Calculated properties

crystal & case & functional & shortest O–W distance between the molecule and the surface (O in the molecule, W in the surface) [Å] & h(Mo) of the precursor above the uppermost heavy atom of the unperturbed layer [Å] & net Bader charge of the adsorbed molecule [e] \\
\hline
clean tungsten (110) surface & Mo(CO)6 adsorbed on a full inhibitor layer of pyrrole (bound by pyrrole → C4H4N* + ½ H2; 4.7 per nm²), less one molecule per cell,, 1.48 nm² cell & r2SCAN+rVV10 & 2.19 & 0.8 & -0.29 \\